DFT results

- amorphous SiO2 with 4.1 OH per nm², etch step (*O)SiF3 + HF(g) → *OH + SiF4(g) (HF breaking the last Si-O back bond, with a neighbouring group of the surface as the proton's relay; once the site has reacted with 1 HF), at a site where one Si atom starts bonded to F at 1.56, F at 1.57, F at 1.57, O at 1.59 Å, 1.45 nm² cell: RPBE//r2SCAN+rVV10 (remark: not checked against measurements; a better way to the gas may need less; one patch of a glass that a learned potential made; one site of one small amorphous model; the surface is metastable, as it has a lower form) product desorption energy -0.10 eV